Calculated properties

monoclinic BiIBr2 (C2/m)
functional: r2SCAN+D3
density ρ: 5.36 g/cm^3

cubic SrMgRhH6 (F-43m)
functional: DFT (PBEsol)
logarithmically averaged phonon energy ħω_log: 15.1 meV
London magnetic penetration depth of the defect-free crystal: 119 nm
intrinsic coherence length ξ0: 2 nm
Fermi-surface variation of the superconducting energy gap Δ: 10 %
λ × mean-squared phonon energy: 7628 meV²

trigonal Nd3N2Se (P-3m1)
functional: a learned potential, Reuss's bound at 300 K, on a structure that the potential relaxed and DFT didn't
KR (300 K, MLIP): 116.7 GPa

GaGeTe (R-3m), temperature: 600, doping: 20
functional: a relaxation time of 10 fs in PBEsol with spin-orbit coupling
maximum n-type power factor at 600 K (τ = 10 fs): 34.9 μW/(cm K²)
p-type PF_max (600 K, τ = 10 fs): 8.2 μW/(cm K²)

monoclinic Na2Li4Br3Cl3 (Cm)
functional: r2SCAN meta-GGA
theoretical energy gap: 5.42 eV

trigonal MgInN (P-3m1)
functional: r2SCAN+rVV10
net spin moment: 0.00 μB per atom

NaYSe2 (R-3m)
functional: an independent-particle absorption spectrum (r2SCAN+rVV10, shifted to HSE06's gap)
independent-particle electronic dielectric constant: 5.47
Abbe number Vd: 12.1
variation of the optical absorption onset with polarisation: 0.00 eV
theoretical energy of the absorption threshold above the fundamental gap: 1.05 eV

cubic HfZrTc2 (Fm-3m)
functional: anisotropic Eliashberg theory in r2SCAN
anisotropic Eliashberg Tc (r2SCAN): 0.3 K

Tl2PoI6 (Fm-3m)
functional: r2SCAN+rVV10
ΔHf: -0.42 eV atom⁻¹

orthorhombic Ta2Pt2GaAl (Cmcm)
functional: HSE06 hybrid DFT
density ρ: 15.13 g/cm^3
E_compound − E_competing phases: 133 meV atom⁻¹

KTlI2 (P4/mmm), element: Tl
functional: PBEsol, harmonic
lowest optical phonon frequency at Γ (PBEsol, negative if imaginary): 15 1/cm
ω_max(Γ) (PBEsol, no NAC): 96 1/cm
PBEsol frequency of the softest cell-doubling mode (negative values denote imaginary modes): 13 1/cm
PBEsol minimum phonon frequency ω_min (negative if imaginary, otherwise set to 0): 0 1/cm
upper edge of the PBEsol phonon spectrum: 118 1/cm
average phonon wavenumber in GGA-PBEsol: 57 1/cm

monoclinic CsYMo2O8 (P2/c)
functional: HSE06 hybrid DFT
optical permittivity ε_opt: 3.20
lowest zone-centre optical mode frequency: 28 1/cm
highest zone-centre vibrational frequency including the LO shift: 998 1/cm